| Compound | Space group | Case | Functional | Remark | Result |
|---|---|---|---|---|---|
| RbSb(AsO4)2 | P-3 | 121Sb Mössbauer spectrum | DFT-r2SCAN | - | isomer shift against InSb (Sb) 8.78 mm/s; quadrupole coupling (Sb) 0.61 mm/s; field gradient Vzz (Sb) -1.40 ×10²¹ V/m²; field gradient's asymmetry (Sb) 0.00 |
| La2Pd15Au2 | R-3m, no. 166 | - | DFT-r2SCAN | - | states at Fermi level with spin-orbit coupling 1.04 per eV per atom |
| MoSeCl3 | C2/c, no. 15 | - | DFT-HSE06 | - | theoretical least direct gap 2.69 eV |
| ScMgZr2 | P4mm, no. 99 | - | DFT-r2SCAN | metallic, and in good metals electrons carry most of the heat | electronic thermal conductivity by Wiedemann Franz at 300 K 6.7 W/(m K); bulk over shear modulus 2.30; longitudinal sound speed 4.85 km/s; transverse sound speed 2.54 km/s; mean sound speed 2.85 km/s; Debye temperature 296 K; minimum lattice thermal conductivity 0.68 W/(m K) |
| Zr10VBi5 | I422, no. 97 | - | DFT-r2SCAN | metallic, and in good metals electrons carry most of the heat | bulk over shear modulus 2.07; longitudinal sound speed 4.36 km/s; transverse sound speed 2.36 km/s; mean sound speed 2.64 km/s; Debye temperature 276 K; minimum lattice thermal conductivity 0.63 W/(m K) |
| Sr2AlO4 | I4/mmm, no. 139 | - | DFT-HSE06 | - | sizes of the largest moments within atomic spheres (O) 0.24 μB |
| Sc3Rh2PdSn3 | P-62m, no. 189 | - | DFT-r2SCAN | - | theoretical band gap 0.00 eV |
| Ni2PdTiO6 | R3 | - | r2SCAN+U | - | electrons per atom (filled shells, Ni 3d) 8.2; band centre from the valence band top (filled shells, Ni 3d) -2.74 eV; electrons per atom (filled shells, Pd 4d) 7.9; band centre from the valence band top (filled shells, Pd 4d) -4.01 eV; electrons per atom (filled shells, Ti 3d) 1.9; band centre from the valence band top (filled shells, Ti 3d) -3.97 eV |
| Mg3AgIn | Pm-3m, no. 221 | - | DFT-r2SCAN | - | volume 21.1 Å³ per atom |
| AgBiTe2 | R-3m, no. 166 | - | HSE06 with spin–orbit coupling | - | electron density of states mass 0.69 m_e; effective density of conduction states at 300 K 1.4e+19 per cm³; hole mass 0.19 m_e; hole density of states mass 0.87 m_e; effective density of valence states at 300 K 2e+19 per cm³ |
| PrOs2 | Fd-3m, no. 227 | - | DFT-r2SCAN | - | permittivity at 633 nm (ε1) -21; permittivity at 633 nm (ε2) 37 |
| tetragonal K2TeBr6 | - | - | r2SCAN+rVV10 | - | energy of formation -1.15 eV per atom |
| YMn2Si3 | Cmcm | - | DFT-r2SCAN | - | resistivity times mean free path along worst axis 40.1 ×10⁻¹⁶ Ω m² |
| ZrNb3(PO4)6 | R3, no. 146 | - | DFT-r2SCAN | - | gap slope with pressure 6.7 meV/GPa; theoretical gap slope with log volume -0.44 eV; theoretical least direct gap slope with log volume -0.28 eV; hydrostatic bulk modulus 65.8 GPa |
| Mg(BH4)2 | F222, no. 22 | - | DFT-r2SCAN | - | mean Bader charge (Mg) 1.73 e; mean Bader charge (B) 1.78 e; mean Bader charge (H) -0.66 e |
| V2Ru | Cmcm, no. 63 | - | DFT-r2SCAN | - | mean interband ε2 from 800 to 2500 nm 47 |
| Sc2Sn5 | Pmmn, no. 59 | - | DFT-r2SCAN | - | interband ε2 (3 eV) 17; interband ε2 (5 eV) 8.2 |
| Mg3Ag5 | Cmmm, no. 65 | - | DFT-r2SCAN | - | colour CIELAB (L*) 86; colour CIELAB (a*) 6; colour CIELAB (b*) -4; colour CIELAB (C*) 7 |
| Ba6Co6O16F | Cm, no. 8 | - | r2SCAN+U | - | electrons per atom (filled shells, F 2p) 5.8; band centre from the valence band top (filled shells, F 2p) -3.32 eV |
| Y2MnSi | Amm2, no. 38 | - | DFT-r2SCAN | - | states at the Fermi level per eV per atom of its element (Y 4d) 0.83; states at the Fermi level per eV per atom of its element (Mn 3d) 0.59; states at the Fermi level per eV per atom of its element (Si 3p) 0.19 |
| Sr3Y2UN6 | C2/m | - | DFT-r2SCAN | - | mean Bader basin volume (Sr) 17.2 Å³; mean Bader basin volume (Y) 13.5 Å³; mean Bader basin volume (U) 15.4 Å³; mean Bader basin volume (N) 16.7 Å³ |
| Zr3Ni8Ga | R3m | - | DFT-r2SCAN | - | states at the Fermi level 0.66 per eV per atom |
| ZnNpBr6 | P-31m, no. 162 | - | r2SCAN+rVV10 | - | energy above hull 39 meV/atom; cohesive energy 3.28 eV/atom; density 5.12 g/cm³; formation energy with spin-orbit coupling -1.335 eV/atom |
| BaHgNiF6 | P-31c, no. 163 | - | DFT-HSE06 | - | sizes of the largest moments within atomic spheres (Ni) 1.76 μB |